Computed values

1. V2Sr3AsO7 in #8, close pair: vdW-DF-cx (remark: doubtful: it includes the strain energy of another functional's geometry) pair interaction energy E_int (negative values indicate attraction) -2.129 eV
2. AlGa2In3GeSb5 in #42, middle pair: PET-MAD-S 1.6 (machine-learned potential) pair interaction energy E_int (negative values indicate attraction) -0.017 eV
3. PbAl7Ir4Ta4 in #12, far pair: MS-B86bl (remark: doubtful: it includes the strain energy of another functional's geometry) pair interaction energy E_int (negative values indicate attraction) -0.001 eV
4. Ga6In6PN9As2 in #156, middle pair: r2SCAN pair interaction energy E_int (negative values indicate attraction) -0.371 eV